Relaxed structures from a DFT study of the aqueous cleavage of the Si-O bond of Si(OSiH3)(CH3)2-OSiH3 (a cluster model of a low-k organosilicate) by water (helped by NH3); 3 further explicit waters

They can include metastable forms and fragments. Learned potentials proposed many of the starting structures.

The reactants' complex (2 C, 23 H, 1 N, 6 O and 3 Si atoms, singlet), relaxed in B3LYP-D4 in a continuum of water:
35
pbc="F F F"
C 0.55 -1.452 -3.032
Si 0.683 -0.253 -1.629
C 2.1 0.926 -1.767
O -0.726 0.626 -1.525
Si -2.237 0.678 -2.196
O 0.78 -1.086 -0.207
Si 1.796 -1.756 0.899
O -1.784 0.563 2.527
N -2.1 -1.647 1.008
O 0.664 0.572 3.895
O -0.575 2.311 0.785
O 1.908 2.18 1.919
H 0.424 -0.924 -3.991
H -0.308 -2.131 -2.894
H 1.463 -2.066 -3.098
H 3.057 0.378 -1.773
H 2.112 1.633 -0.923
H 2.031 1.504 -2.703
H -2.143 1.055 -3.626
H -2.894 -0.645 -2.079
H -3.014 1.696 -1.454
H 2.792 -0.758 1.356
H 0.981 -2.221 2.043
H 2.509 -2.911 0.297
H -1.965 -0.277 1.982
H -2.621 0.795 2.956
H -1.269 -1.664 0.412
H -2.916 -1.662 0.393
H -2.111 -2.522 1.536
H -0.227 0.527 3.482
H 1.183 1.112 3.26
H -1.066 1.732 1.419
H -0.608 1.817 -0.057
H 2.479 1.63 1.361
H 1.05 2.241 1.425

The products' complex (2 C, 23 H, 1 N, 6 O and 3 Si atoms, singlet), relaxed in B3LYP-D4 in a continuum of water:
35
pbc="F F F"
C 2.482 0.546 2.452
Si 0.838 0.457 1.601
C -0.623 0.517 2.742
O 0.689 1.761 0.573
Si 1.56 2.937 -0.174
O -1.482 -1.607 -0.266
Si -2.638 -2.255 0.659
O -0.433 -2.706 -2.424
N -1.643 0.889 -1.233
O 0.51 1.05 -3.064
O 1.762 -1.086 -1.917
O 0.811 -0.92 0.692
H 2.6 -0.289 3.161
H 3.306 0.493 1.722
H 2.581 1.489 3.014
H -0.598 1.431 3.358
H -1.565 0.519 2.17
H -0.633 -0.354 3.417
H 0.65 3.68 -1.076
H 2.121 3.873 0.833
H 2.677 2.355 -0.957
H -2.128 -2.673 2
H -3.76 -1.299 0.911
H -3.247 -3.471 0.036
H -0.878 -2.353 -1.594
H 1.574 -0.959 -0.959
H -0.917 0.981 -1.979
H -2.565 1.124 -1.61
H -1.409 1.537 -0.474
H 0.304 0.782 -3.972
H 1.03 0.293 -2.685
H 1.08 -1.749 -2.182
H -0.317 -3.655 -2.268
H -1.638 -0.113 -0.856
H -0.098 -1.227 0.349

An intermediate (2 C, 23 H, 1 N, 6 O and 3 Si atoms, singlet), relaxed in B3LYP-D4 in a continuum of water:
35
pbc="F F F"
C 0.166 1.054 -1.403
Si -0.218 0.876 0.43
C -0.724 2.4 1.417
O 1.563 1.01 0.875
Si 2.266 0.791 2.332
O -2.022 0.46 0.026
Si -3.487 0.947 0.526
O -0.168 -0.668 1.191
N 1.66 -2.267 -0.206
O 0.023 -2.929 -2.407
O 3.345 -0.026 -0.882
O -2.191 -1.443 -1.867
H 1.034 1.709 -1.574
H 0.408 0.068 -1.834
H -0.694 1.453 -1.96
H 0.132 3.029 1.701
H -1.247 2.108 2.344
H -1.422 3.023 0.835
H 3.447 1.69 2.454
H 2.756 -0.605 2.509
H 1.344 1.092 3.46
H -3.811 2.339 0.103
H -3.639 0.893 2.008
H -4.525 0.054 -0.062
H -0.78 -2.374 -2.224
H -1.04 -1.09 1.167
H 1.118 -2.589 -1.04
H 2.086 -3.064 0.274
H 2.394 -1.597 -0.513
H 1.004 -1.758 0.432
H 0.38 -2.589 -3.241
H 2.683 0.471 -0.333
H 3.207 0.283 -1.789
H -2.118 -0.748 -1.156
H -2.929 -2.008 -1.594
